Computed values

crystal; case; theory; remark; per-face excess shear stress magnitude along the 5.01 Å cell vector [N/m]
slab model of the orthorhombic Pca21 HfO2 (101) surface (free-standing, 8 cation layers); polar axis c, with 4 H2O taken up on each face per 36 Å² cell; r²SCAN+rVV10; "not checked against measurements; includes the effect of the field from its faces' net charge; it may have no barrier to the lower form; only metastable"; 0.82